Calculated properties

The band of the Si-O stretch of O bonded to Ga and Si (one mode per cell) at the reacting site before the step O-H* + O-SiH2(NEt2)* → (O)2SiH2* + HNEt2 (earlier: SiH2(NEt2)2 binds at O-H and loses NEt2 as HNEt2) on InGaZnO<sub>4</sub> (amorphous, surface OH: 6.9 nm⁻²) (1.2 nm² supercell) was studied in rev-vdW-DF2 (remark: such values missed their lab check in r2SCAN+rVV10; one small patch, and a learned potential made the glass), where its harmonic wavenumber equals 936 cm-1.

The band of the antisymmetric Ge-Si stretch of SiH bonded to two Ge and Si (mixed with the motion of the slab's own bonds; one mode per cell) at the reacting site after the step SiH2* → SiH* + H* (bridging neighbouring atoms of two dimers in one row (Ge and Ge)) on otherwise clean Si(001)-2×1, with its top layer of Ge (2.4 nm² cell) was studied in r2SCAN+rVV10 (remark: the product may have lower forms), where its harmonic wavenumber equals 345 cm-1 and its harmonic wavenumber with D in place of H equals 335 cm-1.

The band of the antisymmetric O-H stretch of hydrogen-bonded OH2 bonded to La (one mode per cell) at the reacting site before the step La-O-H* + HfCl4 → La-O-HfCl3* + HCl (earlier: LaCp3 binds at O-H and loses Cp as CpH, then H2O replaces the grafted group's Cp with OH, releasing CpH (twice)) on (101) surface of α-cristobalite SiO<sub>2</sub> with 4.9 Q³ silanols/nm² (1.6 nm² supercell) was studied in PBEsol (remark: such values missed their lab check in r2SCAN+rVV10; other bonds also changed, which the equation doesn't show), where its harmonic wavenumber equals 3473 cm-1.

Within rev-vdW-DF2, the band of the C-O stretch of CO bonded to three Cu (one mode per cell) at the reacting site after the step Mo(CO)6 → Mo(CO)5* + CO* on clean Cu(111) (0.9 nm² supercell) (remark: such values missed their lab check in r2SCAN+rVV10; the product may have lower forms) is found to have a harmonic wavenumber of 1834 cm-1.